We ran MACE-MPA-0 (machine-learned potential) on the iron palladium antimonide FePd₅Sb (P4/mmm, no. 123) (under uniaxial strain of -1.5% in the [110] direction) and found that its energy relative to the unstrained cell is 1.649 meV/atom and its uniaxial stress, positive in tension is -2.167 GPa.